First-principles data

Crystal & Space group & Case & Theory & Remark & Result \\
\hline
TiN(001)/a-HfO2/TiN(001) MIM structure & - & N atom (bonded to 6 Ti at 2.08 to 2.11 Å; 3.0 Å from the defect's centre; 2.1 Å into the electrode from the electrode's other outer plane) at O on N's site (4.2 Å into the electrode from the electrode's outer plane) in a stack & LAK ΔSCF on r²SCAN geometries & atoms' shifts narrowly missed their lab check; one small model of the interface; the stack has a lower, rebuilt form & N 1s BE shift vs. the same atom without the defect 0.08 eV \\
ordered Ga0.25Al0.75P & P-43m, cubic & As(Ga) center, chemically ordered alloy & r²SCAN with HSE06 band edges & - & (+/2+) level relative to the valence band maximum 0.80 eV; (+/2+) level's depth below the conduction band minimum 1.51 eV; (0/+) level relative to the valence band maximum 1.30 eV; (0/+) level's depth below the conduction band minimum 1.01 eV \\
N_O near the Al2O3/Al0.25Ga0.75N(0001) interface & - & depth 2.9 Å in a-Al2O3 from interface 2 with the N face (000-1) of Al0.25Ga0.75N, site with 3 Al neighbours & HSE06 & one site in one model; includes a wider rearrangement of the stack; not converged with the cell's size; its depth differs with its charge; this method missed its lab check & effective Hubbard correlation energy U of the defect at charge +2 1.28 eV \\
cubic diamond (carbon) & - & Be(C)-N(C) complex, charge +1, spin 1, about C3v symmetry, nucleus: C with 3 C at 1.49 to 1.51 Å and 1 Be at 1.71 Å, with the most spin, mean of 3 alike & HSE06 & - & carbon-13 contact hyperfine coupling 27.8 MHz; b(¹³C) (where A∥ = a + 2b) 16.8 MHz; site spin magnetisation (Voronoi-cell integration) 0.271 electrons; l = 0 projected spin population in the atom's PAW sphere 0.013 electrons; site-projected net spin of p character (PAW sphere) 0.184 electrons \\
gaseous Pt(CO)2(NCMe)⁺ & - & doublet, rearranged, cation of: (acetonitrile)dicarbonylplatinum & ωB97X-D3(BJ) & - & Hirshfeld atomic charge of Pt 0.39 e; unpaired spin population on platinum from Hirshfeld analysis 0.73 \\
Cu substituting for Ni at the coincidence interface of NiAl(110) with bcc Ta(110) & - & most stable site, one solute atom per 0.70 nm², matched at 2:3 surface cells, rotated by 0°, Ta strained by 0.1% and 0.1% & r2SCAN & an idealized interface, with no sites tried inside the Ta & nearest Al neighbor distance of the Cu solute 2.45 Å; nearest Ta neighbor distance of the Cu solute 2.70 Å; nearest Ni neighbor distance of the Cu solute 2.87 Å; Bader charge on the Cu solute atom -1.45 e; Voronoi polyhedral volume of the Cu solute atom 13.0 Å3 \\
gas-phase protolysis Ti(NH2)2CpCl + NH3 → Ti(NH2)3Cp + HCl & - & - & r²SCAN-D4//ωB97X-D3(BJ) & the same calculation in ωB97M-V missed its lab check on activation energies; the saddle lies below the separated products; a lower saddle may exist & ΔH‡ (298 K, singlet path, vs. separated reactants) 96.8 kJ mol⁻¹ \\
gas-phase dissociation Co(C2Me2)(CO)2(NO)⁺ → Co(C2Me2)(CO)2 + NO⁺ & - & C2Me2: 2-butyne & ωB97M-V//ωB97X-D3(BJ) & not checked against measurements; spin-contaminated & energy change on dissociation at 0 K 3.61 eV \\
the reaction Cu(dmap)2* → Cu(CH3N(CH3)CH2CH(CH2)O)(dmap)* + H* on Al-terminated θ-CuAl2(001) precovered with 3.8 CH3 per nm² & - & 1.83 nm² cell, dmap: 1-dimethylamino-2-propoxide & rev-vdW-DF2 & this method missed its lab check on clean surfaces' barriers; the surface itself rearranges; the layer rearranges into a higher form than its reference, and a lower one may exist; a pose with a barely broken bond is lower; an adsorbed state may be short-lived; the search may have missed a lower arrangement of the layer & forward barrier Ea,fwd, referenced to the adsorbed reactant 1.50 eV \\
SnSSe stacked AbC AcB on a ZrSe2 layer, its Se side down and S side up (Se-Sn-S) & - & anion positions in capital letters, lowest plane first, strained to remove the lattice mismatch & HSE06-D3(BJ) on r²SCAN+rVV10 geometries & not checked against measurements & potential step ΔV (upper minus lower vacuum) -266.1 mV \\
gaseous Si(NCO)4 & - & name: tetrakis(isocyanato)silane & binary-encounter-Bethe (BEB) theory on G0W0 levels//ωB97X-D3(BJ) & this method missed its lab check & peak value of the total electron ionisation cross-section Q_ion 19.8 Å² \\
rearranged form of bare β-Si3N4(0001), after replacing 1.3 N per nm² by 3 Br each & - & reaction N(surface) + 3 HBr(g) → 3 Br(surface) + NH3(g), 1.50 nm² cell & RPBE//r²SCAN+rVV10 & not checked against measurements; a rebuilt layer, which a real surface needn't reach; its edge-sharing tetrahedra may be unusually reactive & mean energy change of the reaction on going from zero to this coverage -5.63 eV; ΔEr averaged over the coverage interval starting at 0.7 nm⁻² and ending at this coverage -6.21 eV \\